Simulation summary

Task: estimate the PBE result for As2TaNbO8 in Pm.
Answer: calculated band gap 2.07 eV